With r²SCAN+rVV10, we obtain for a single Al atom on a free-standing 1H-MoS2 sheet one layer thick, with one S vacancy on its upper face, stretched 6% biaxially (transition state for permeation through the layer) a distortion energy of the sheet of 2.35 eV.
With scalar-relativistic r²SCAN, we obtain for a free pair of neutral sodium and barium atoms (μ < 0 if Ba is δ−, lowest-energy electronic solution found) a net electric dipole at a pair distance of 0.5 Å of -1.64 D, a net electric dipole at a pair distance of 0.6 Å of 3.80 D, a net electric dipole at a pair distance of 0.7 Å of 5.55 D, a net electric dipole at a pair distance of 0.8 Å of 5.60 D, a net electric dipole at a pair distance of 0.9 Å of 4.44 D and a net electric dipole at a pair distance of 1 Å of 4.30 D.
With r²SCAN+rVV10, we obtain for the ligand transfer Cl* + Al(CH3)3 → CH3* + AlCl(CH3)2, which hands CH3 to a top Ni atom (originally bonded to 5 Cl) on NiCl2(10-14) slab (A = 1.44 nm² per surface cell) (remark: its electronic state is in doubt; the product has a lower form) a C-Ni distance of the newly formed bond in the product of 1.96 angstrom.
With RPBE, we obtain for the Σ43 (335)[1-10] symmetric tilt grain boundary in bcc Ta (remark: the same calculation in r2SCAN missed its lab check; a lower structure may exist; may depend on the cell's size) an E_GB of 0.888 J/m².
Calculations on the removal of one surface atom as H2O(g) on initially bare bixbyite In2O3(111), after adsorbing 5.1 HF per nm² (1.78 nm² cell) with RPBE//r²SCAN+rVV10 (remark: not checked against measurements; a rebuilt layer, which a real surface needn't reach; an upper bound) yield a removal energy at the easiest site found, with any ligands taken from the surface of 0.38 eV.
Calculations on SiF3-GeH3 (solvent: water) (dash indicates the target bond, before onset of attack) with B3LYP-D4/C-PCM yield a Si–Ge distance to the leaving group of 2.375 angstrom.
Calculations on the gas-phase dissociative electron attachment e⁻ + MoCl4(OtBu) → MoCl4 + OtBu⁻ with ωB97M-V//ωB97X-D3(BJ) (remark: not checked against measurements) yield an E_th (thermochemical, 0 K) of 0.64 eV.
With HSE06 on r²SCAN geometries, we obtain for an O atom (bonded to 1 In and 2 Ga; 2.58 Å from the defect) at interstitial H (charge -1; as H on metal; nearest metals In at 1.9 Å, Ga at 2.0 Å, Ga at 2.1 Å, Ga at 2.8 Å and Zn at 3.4 Å) in a-In–Ga–Zn–O with cation ratio In:Ga:Zn = 4:2:3 (remark: such values missed their lab check; a learned potential made the glass; usually not the lowest form at this charge) an oxygen-17 quadrupolar coupling C_Q of 5.05 MHz.
With harmonic transition-state theory on RPBE//rev-vdW-DF2, we obtain for the elementary step CH2CHCCH* + * → CH2CHCC* + H* on Ru(10-15) a 200 °C forward rate constant, log10(k/s⁻¹) of 12.3, a 300 °C forward rate constant, log10(k/s⁻¹) of 12.5, a 400 °C forward rate constant, log10(k/s⁻¹) of 12.6, a log10 of the reverse rate constant in s⁻¹ at 300 °C, per site at unit coverages of 6.8 and a log10 of the reactive uptake coefficient per gas-surface collision at T = 300 °C of 0.0.
With r²SCAN+rVV10//rev-vdW-DF2, we obtain for IrCl(CO)3* → IrCl(CO)2* + CO* on Ir(111) (remark: this method puts whole depositions too far uphill) a surface reaction energy ΔE, each adsorbate in its own cell of -0.60 eV.
With rev-vdW-DF2, we obtain for atomic F on the Al-terminated γ-TiAl(110) surface (indices of the four-atom cell, 1.5 F atoms/nm², most stable site) a Δz of F from the topmost clean-surface atoms (positive outward) of 1.28 angstrom, a r(F–nearest Al) of 1.90 angstrom and an atoms-in-molecules (AIM) charge of fluorine of -0.98 e.
Calculations on aqueous-phase Si–O cleavage of the borosilicate glass model Si(OH)3–OB(OH)2 by the HF/H3O⁺ combination (1 M pre-complexed etchant, +3 explicit H2O, associative route, alternative to the lowest route found) with PBE0-D3(BJ)/SMD//B3LYP-D4 (remark: this method missed its lab check) yield a Gibbs energy of activation at 25 °C taken as the largest increase from the reactants or any preceding minimum of 61.8 kJ mol⁻¹.
With RPBE//rev-vdW-DF2, we obtain for Ni(CH3N(CH3)CH2C(CH3)O)(dmap) adsorbed on Al/Ni-terminated NiAl(110) (dmap: 1-dimethylamino-2-propoxide) (remark: the same calculation in rev-vdW-DF2 missed its lab check) a formation energy relative to Ni(s), CH4(g), H2O(g), NH3(g) and H2(g) of 12.62 eV.
With r²SCAN+rVV10, we obtain for a Pca21 HfO2(001) capacitor with VO2-terminated SrVO3(001) electrodes under short-circuit boundary conditions (8 cation planes thick, cubic perovskite SrVO3 strained to fit the film, abrupt single-domain model, polarization counted from cubic fluorite) (remark: not checked against measurements) a minimum principal strain of the electrode matched to the film (tensile positive) of -7.2 % and a maximum principal strain of the electrode matched to the film (tensile positive) of -3.3 %.
With transition-state theory on HSE06-D3(BJ)//r²SCAN+rVV10, we obtain for the reaction Ru(EtCp)(NC4H4) → C11H12NRu* + H* (by C-H scission; Ru(EtCp)(NC4H4) = (ethylcyclopentadienyl)(pyrrolyl)ruthenium) on model native oxide of Mo: a-MoO3, 4.1 OH nm⁻² (surface cell area 1.46 nm², p = 10 Pa) (remark: r2SCAN+rVV10 missed its lab check on sticking probabilities; an upper limit; from a constrained structure, not a true saddle; its electronic state is in doubt; one patch of a glass that a learned potential made; with estimated vibrations) a log10 of net reaction events per site per second at 150 °C, disregarding competing reactions of -30.0, a log10 of net reaction events per site per second at 250 °C, disregarding competing reactions of -23.9, a log10 of net reaction events per site per second at 350 °C, disregarding competing reactions of -20.3 and a log10 of net reaction events per site per second at 450 °C, disregarding competing reactions of -17.7.
Calculations on the reaction Ru(acac)2(CO)2 → Ru(acac)2(CO)* + CO (Ru(acac)2(CO)2 = bis(acetylacetonato)dicarbonylruthenium) at a full inhibitor layer of bis(dimethylamino)dimethylsilane (bound by SiMe2(NMe2)2 + H* → SiC4H12N* + C2H7N; 2.1 per nm²) on amorphous SiO2 with 4.1 OH per nm² (1.45 nm² cell, gas at 10 Pa) with transition-state theory on HSE06-D3(BJ)//r²SCAN+rVV10 (remark: not checked against measurements; one patch of a glass that a learned potential made; the slab has a lower form; with estimated vibrations) yield a log10 of the surface reaction rate constant relative to the adsorbed state, k in s⁻¹, T = 250 °C of -11.2.